DFT (r2SCAN) predicts that Pd on Ge's site in diamond-cubic Ge (Fd-3m) (at the measured lattice, charge -2, atom: Ge with 1 Pd at 2.38 Å and 3 Ge at 2.43 to 2.46 Å, 2.4 Å from the defect) (remark: the ground state's spin is unsure) has a Bader charge of Ge (ground state) of 0.12 e and a change in the Bader charge of Ge (from the perfect crystal) of 0.12 e.